We ran RPBE//r2SCAN+rVV10 on the reaction Hf* + 4 Cl* + 2 CH3SH(g) → Hf vacancy + HfCl2(SCH3)2(g) + 2 HCl(g) at a top Hf atom (originally bonded to 4 O and 3 Cl) on Cl-terminated m-HfO2(-111) (9.2 Cl nm⁻²) (simulation cell with a 1.31 nm² cross-section parallel to the surface) (remark: r2SCAN+rVV10 missed its lab check on which materials etch; includes the strain of a crowded layer; may include a rearrangement of the surface) and found that its overall reaction energy, normalized per atom removed is -0.95 eV.
When the dissociation of SiF2Br into SiF2 and Br in the gas phase is calculated with ωB97M-V//ωB97X-D3(BJ) (remark: not checked against measurements), the D_0 is 1.69 eV.
We ran DFT-r2SCAN on interstitial H in β-SiC (3C polytype, charge -1, Td symmetry, atom: the defect's H, with 4 Si and 6 C as neighbours) and found that its largest principal self-force constant with all other atoms frozen is 7.41 eV/Å², its second-largest eigenvalue of the single-atom Hessian (all other atoms frozen) is 7.38 eV/Å², its on-site IFC (softest axis, other atoms fixed) is 7.34 eV/Å² and its EZP(H) − EZP(D) in the harmonic approximation is 76 meV.
When a Ga atom (neighbours O at 1.79, 1.82, 1.82 and 1.92 Å; nearest metal Zn at 2.94 Å; 2.55 Å from the defect) at interstitial H (charge +1; as a hydroxyl; nearest metals Ga at 2.6 Å, In at 2.8 Å, Ga at 2.9 Å, Zn at 3.0 Å and Zn at 3.4 Å) in amorphous InGaZnO4 of low density (4.75 g/cm³) is calculated with HSE06 on r2SCAN geometries (remark: such values missed their lab check; a learned potential made the glass), the ⁷¹Ga quadrupolar coupling constant C_Q is 25.8 MHz and the EFG asymmetry parameter η is 0.19.
We ran ωB97M-V//r2SCAN+rVV10 on the ligand transfer F* + SOCl2 → Cl* + SOFCl, which hands Cl to a top Zn atom (originally bonded to 4 F and 1 O) on fluorinated wurtzite ZnO(10-10) with 11.9 F/nm² (simulation cell with a 1.34 nm² cross-section parallel to the surface) (remark: not checked against measurements; the surface is metastable, as it has a lower form) and found that its initial-state adsorption energy E_ads (negative values indicate binding) is -0.56 eV, its energy change from the separated reactants to the products as adsorbed, desorption not included is -0.47 eV and its ΔE (separated reactants → separated products, most stable surface structure found) is -0.73 eV.
We ran optB88-vdW//rev-vdW-DF2 on the reaction Me-amd* → CH3NC(CH2)NCH3* + H* on Si-terminated MnP-type RhSi(011) (axes b < a < c) (Me-amd: N,N'-dimethylacetamidinate) (remark: the same calculation in rev-vdW-DF2 missed its lab check) and found that its activation energy from the adsorbed reactant is 1.23 eV.
When the reaction Si-Si + H2O → Si-OH + H-Si of one molecule with one Si-Si bond in silicon-rich amorphous SiN:H containing 13 at.% hydrogen (modeled as Si52N56H16) (local geometry of one site picked for a low-lying saddle point: 2.26 Å bond from the attacked Si (bound to 3 N, 1 Si) to the leaving Si (bound to 3 N, 1 Si, angles to the bond 96°, 109° and 122°)) is calculated with PBE0-D3(BJ) on r2SCAN+rVV10 geometries (remark: the glass is a bond-switching model), the calculated Γ-point band gap of the cell before the molecule is introduced is 3.99 eV, the calculated Eg(Γ) of the cell in the reactant complex is 3.97 eV and the calculated Γ–Γ gap of the periodic cell in the product configuration is 3.98 eV.
When the reaction Zr-O + NH3 → Zr-NH2 + H-O of one molecule with one Zr-O bond in ZrO2 glass (for cleavage of one 2.02 Å bond selected for a low transition-state energy, where the attacked Zr has 6 O neighbors and the departing O has 3 Zr neighbors, with angles of 130° and 132° to the bond at that O) is calculated with r2SCAN+rVV10 (remark: this method missed its lab check on reaction energies; a learned potential made the glass; other bonds change too; the search is unsure in glasses with a metal; the attacked bond doesn't fully break), the energy of reaction from the separated gas molecule and glass, negative when energetically favored is 0.32 eV.